DFT results

crystal  space group  system  theory  remark  result
Hf2VSi2  P4/mbm  -  r2SCAN  doubtful: two programs disagree under PBEsol  extinction coefficient at 589 nm 2.852
Zn5SeTe4  I-4m2, tetragonal  -  vdW-DF2  -  volume 30.0 Å³/atom
Au2GaAsSe4  I-4  -  HSE06  -  volume 26.0 Å³/atom
CuCo2Ti3  P4/mmm, tetragonal  +0.75% shear deformation between [001] and [100]  HSEsol  -  calculated band gap 0.00 eV
CrP2  P63/mmc  -  PET-OMat-S (machine-learned potential)  -  volume 14.5 Å³/atom
Mo3S5Te  P3m1, trigonal  -  HSE06  -  density of states within about 0.2 eV of the Fermi level 0.208 states/eV per atom
In2Sn2Te5  P3m1, trigonal  ordering with P3m1 symmetry, 21% of pairs unlike  HSE06  doubtful: it includes the strain energy of another functional's geometry  energy relative to the P-3m1 order with 29% unlike pairs 5.579 meV/atom
LiCd2GaTe4  I-4  -  PBEsol  -  elastic constant C13 28.47 GPa; elastic constant C33 46.57 GPa; elastic constant C44 16.73 GPa; Poisson's ratio (Hill average) 0.328; longitudinal speed of sound in a polycrystal 3.150 km/s; transverse speed of sound in a polycrystal 1.593 km/s